Calculated properties

PbZn2Te3 (Imm2) by r2SCAN -> mean electron effective mass 0.50 electron masses
HgSnSbBi (R3m) by PBEsol -> volume 36 Å³ per atom
SiGe (Amm2), +1.5% shear strain between [100] and [001] by HSE06 -> calculated smallest direct gap 1.081 eV, energy relative to the unstrained cell 1.130 meV/atom, shear stress 1.127 GPa
Cd2Mg5O7 (R3m) by PBEsol -> bulk modulus 112 GPa
Cu2GaAsSe4 (I-42m) by mBEEF (remark: doubtful: the gap is so narrow that the bands may be inverted) -> mean electron effective mass 0.51 electron masses
HgBe4S5 (I-4m2), uniaxially strained by -2% along [110] by PET-OMAD-S+D3(BJ) (machine-learned potential) -> volume 15 Å³ per atom
W3VCN (Imm2), (010) plane strained biaxially by -1.5% by HSE06 -> calculated band gap 0.0 eV
FrMnBr2Cl (Cmcm) by r2SCAN (remark: not the ground state) -> net magnetic moment 1.0 μB per atom